## N2 on (CH3)3CN-precovered Mo(110) (2.9 (CH3)3CN/nm²), surface cell area 1.75 nm²
rev-vdW-DF2 results
shortest bond from adsorbate N to surface Mo: 2.03 Å
N-N bond length within the adsorbate: 1.32 Å